Computed values

Compound  Case  Functional  Remark  Segregation energy from its most stable form, off the lattice sites beside an empty Co site, in bulk CoSi2 (negative if bound) (most stable site) [eV]
Zr substituting for Co at the coincidence interface of Si-terminated CoSi2(111) with Ta-terminated WC-type TaN(0001)  one solute atom per 0.86 nm², matched at 7:12 surface cells, rotated by 10.9°, TaN strained by -2.2% and -2.2%  GGA-PBEsol  not checked against measurements; an idealized interface, with no sites tried inside the TaN  -2.16